| Compound | Space group | Case | Method | Remark | Result |
|---|---|---|---|---|---|
| cubic ordered Mg0.75Zn0.25O | Pm-3m, No. 221 | vacancy on the zinc sublattice (V_Zn) | r2SCAN with HSE06 band edges | further charges may be stable | number of unpaired electrons per defect of charge -1 1; number of unpaired electrons per defect of charge -2 0.00 |
| 2H-MoS2 | P63/mmc | interstitial Li, in the growth that favours it most | r2SCAN+rVV10 with HSE06 band edges | - | defect formation enthalpy with the Fermi energy at midgap 0.47 eV |
| double perovskite GeLa2MgO6 | - | (10-11) facet, terminated by a half layer of Mg, with O beneath, from the bulk band edges | r2SCAN meta-GGA | - | E_vac − E_VBM 4.19 eV |
| monoclinic Ni3P2 | C2/m, No. 12 | (001) facet, NiP-terminated, with Ni beneath | r2SCAN meta-GGA | - | surface energy 0.81 J/m^2 |
| tetragonal Au2BaO4 | I4_1/a, No. 88 | (001) facet, terminated by a half layer of O, with Ba beneath and, on the other side, terminated by a half layer of O, with 2 Au beneath | r2SCAN meta-GGA | - | surface energy averaged over both terminations 1.64 J/m^2; mean surface stress (fxx + fyy)/2 (tension positive) -1.0 N/m |
| tetragonal ordered Cd0.5Zn0.5Se | I-42d, No. 122 | vacancy on the selenium sublattice (V_Se), Δμ at the growth limit of lowest defect ΔHf | r2SCAN+rVV10 with HSE06 band edges | further charges may be stable | formation energy at the VBM for charge state +2 -0.20 eV; formation energy at the VBM for charge state +1 1.06 eV; formation energy at the VBM for charge state 0 1.65 eV |
| 3R-MoTe2 | R3m, No. 160 | antimony dopant on a tellurium site (Sb_Te), 3a position (0, 0, 0.42), optimal growth conditions for forming this defect | r2SCAN+rVV10 with HSE06 band edges | - | formation energy at the VBM for charge state 0 1.16 eV; formation energy at the VBM for charge state -1 1.24 eV |
| monoclinic Al4O15Sc2Sr6 | C2, No. 5 | (201) facet, terminated by O (out of SrAlO), with SrAl (out of SrAlO) and O beneath, from the bulk band edges | HSE06 hybrid DFT | - | EA 2.16 eV |